{"compound": "layered LiCoO2", "space_group": "R-3m", "system": "on the r2SCAN+U structure", "method": "HSE06", "calculated Eg [eV]": 4.23}